Simulation summary

compound  case  method  remark  energy relative to the start at s = 2.3 Å [meV per 5-atom cell]  energy relative to the start at s = 2.65 Å [meV per 5-atom cell]  energy relative to the start at s = 2.99 Å [meV per 5-atom cell]  energy relative to the start at s = 3.34 Å [meV per 5-atom cell]  energy relative to the start at s = 3.67 Å [meV per 5-atom cell]  energy relative to the start at s = 4.02 Å [meV per 5-atom cell]
an α-In2Se3-type monolayer of GaInS2Se (S-Ga-Se-In-S from the bottom)  the polar form is the one with its fourfold metal below, uniform polarization reversal at fixed lattice, starting with the fourfold metal below and sixfold above, s is the path length over all atoms  r2SCAN+rVV10  not checked against measurements  266.3  353.8  408.8  427.2  427.2  423.1